Within r2SCAN+rVV10, (Mg, Si)-codoped w-GaN with Mg on 8.33% and Si on 8.33% of cation sites ((0001) film, +2% epitaxial strain, one Ga40Mg4Si4N48 SQS supercell) is found to have a mean Bader charge of Ga of 1.66 e, a mean Bader charge of Mg of 1.70 e, a mean Bader charge of Si of 3.12 e and a mean Bader charge of N of -1.78 e.